DFT results

crystal	space group	functional	remark	enthalpy of mixing ΔH_mix from the Pmmn end members NaCN and KCN [meV per atom]
KNa3C4N4	Fmm2	RPA@r²SCAN	doubtful: the cell and its end members may not have kept one structure	10.77
KNaC2N2	C2/c	PET-OMAD-S (machine-learned potential)	doubtful: the cell and its end members may not have kept one structure	-3.172